{"formula": "CsTlF2", "sg": "P21/m", "case": "(111) surface", "xc": "r²SCAN+rVV10", "specific surface energy [J m⁻²]": 0.22}
{"formula": "Cl12 Ge3 Y2", "sg": "P-3, No. 147", "case": "(01-12) face", "xc": "r²SCAN+D4", "specific surface energy [J m⁻²]": 0.17}
{"formula": "BaTh3Au2Ge4", "sg": "R-3m", "case": "(0001) surface", "xc": "r2SCAN", "specific surface energy [J m⁻²]": 0.90}
{"formula": "C1 N2 Ta6", "sg": "P-31m, No. 162", "case": "(21-31) face", "xc": "r2SCAN", "specific surface energy [J m⁻²]": 3.00}